Computed values

* GaAl3O6 [Cm], uniaxial strain ε = +1.6% along [001]: DFT (PBE) electron band mass 0.35 m₀
* W2Mo2S5Se3, two-dimensional crystal: optB88-vdW electron band mass 0.46 m₀
* Cd8SSeTe6 [Pmm2]: PBE+D4 electron band mass 0.05 m₀
* GdGa2AlO6 [R3], at the lattice parameters of InGa2AlO6: DFT (PBEsol) electron band mass 0.37 m₀
* NaMnBi [P4/nmm], (110) in-plane biaxial strain of +1.5%: DFT-LDA (remark: doubtful: the result may have an error that comes from the set-up or the analysis) electron band mass 1.25 m₀
* Sr2ZrPbO6 [Fm-3m]: DFT (PBEsol) electron band mass 0.38 m₀
* Mo4Se5Te3 [Pm]: rev-vdW-DF2 (remark: doubtful) electron band mass 0.74 m₀
* Pb3ZrSn2O9 [P4mm]: DFT (PBE) electron band mass 0.35 m₀
* WMo3S8 [Pmm2], (010) in-plane biaxial strain of +2%: rSCAN electron band mass 0.60 m₀
* CuGaI4 [I-4], +2.25% biaxial strain in the (001) plane: DFT-LDA (remark: doubtful) electron band mass 0.40 m₀
* YSc3InN5 [Cm]: mBJ electron band mass 0.47 m₀
* InGaSSe [Cm]: PBE+D3(BJ) electron band mass 0.23 m₀